Calculated properties

With r2SCAN, we obtain for RuAl (ruthenium aluminide) (Pm3̄m) (in shear on (123) along [11-1], other stresses relaxed) (remark: run without spin, though a magnetic state lies lower at the highest stress) a separation of the ruthenium–aluminum neighbours most extended by the load when sheared to 0% strain of 2.582 Å, a separation of the ruthenium–aluminum neighbours most extended by the load when sheared to 1.4% strain of 2.591 Å, a separation of the ruthenium–aluminum neighbours most extended by the load when sheared to 3.5% strain of 2.606 Å, a separation of the ruthenium–aluminum neighbours most extended by the load when sheared to 7% strain of 2.637 Å, a separation of the ruthenium–aluminum neighbours most extended by the load when sheared to 10.5% strain of 2.675 Å and a separation of the ruthenium–aluminum neighbours most extended by the load when sheared to 14% strain of 2.722 Å.